DFT results

Q: What does DFT-HSE06 give for the (010) surface of Sc5TiAs6 [C2/m] (11.4 Å film)?
A: The electronic density of states near the Fermi level (within about 0.2 eV) is 0.236 states/eV per atom.

Q: What does DFT-PBEsol give for Cu5Si [P-62m]?
A: The electronic density of states near the Fermi level (within about 0.2 eV) is 0.321 states/eV per atom.

Q: What does DFT-PBEsol give for the (010) surface of CN2VZr2 [Imm2] (6.7 Å thin film)?
A: The electronic density of states near the Fermi level (within about 0.2 eV) is 0.313 states/eV per atom, the near-EF spin polarization is 12.80 % and the largest local magnetic moment (spin contribution) is 0.759 Bohr magnetons.

Q: What does SG4 give for Nb7Mo [I4/mmm]?
A: The electronic density of states near the Fermi level (within about 0.2 eV) is 1.321 states/eV per atom.

Q: What does optPBE-vdW give for the (111) surface of NNi8 [Fm-3m] (8.2 Å thin film)?
A: The electronic density of states near the Fermi level (within about 0.2 eV) is 1.566 states/eV per atom, the near-EF spin polarization is -40.98 % and the largest local magnetic moment (spin contribution) is 0.663 Bohr magnetons.

Task: estimate the DFT-r2SCAN result for a (100) thin film of AuTaW (about 8 Å thick, with silver in place of the outermost gold).
Answer: electronic density of states near the Fermi level (within about 0.2 eV) 0.679 states/eV per atom

Task: estimate the DFT (LDA) result for Pd3Te2 [Cmcm].
Answer: electronic density of states near the Fermi level (within about 0.2 eV) 0.609 states/eV per atom

Q: What does r²SCAN+D3(BJ) give for the (11-20) surface of MgV4AlC2 [P-6m2] (7.3 Å film)?
A: The electronic density of states near the Fermi level (within about 0.2 eV) is 0.715 states/eV per atom.

Q: What does DFT-r2SCAN give for the (100) surface of CaZn2AlSi [Imm2] (12.0 Å film)?
A: The electronic density of states near the Fermi level (within about 0.2 eV) is 0.332 states/eV per atom.

Q: What does DFT-PBEsol give for the (110) surface of CuSc2Y [Cmcm] (12.7 Å thin film)?
A: The electronic density of states near the Fermi level (within about 0.2 eV) is 1.339 states/eV per atom.

Task: estimate the DFT-HSE06 result for the (11-20) surface of HfNW [P3m1] (4.7 Å thin film).
Answer: electronic density of states near the Fermi level (within about 0.2 eV) 0.272 states/eV per atom

Task: estimate the DFT-r2SCAN result for the (001) surface of Ca3Co4Ga2 [C2/m] (7.7 Å thin film) (remark: doubtful).
Answer: electronic density of states near the Fermi level (within about 0.2 eV) 0.584 states/eV per atom and near-EF spin polarization -38.78 %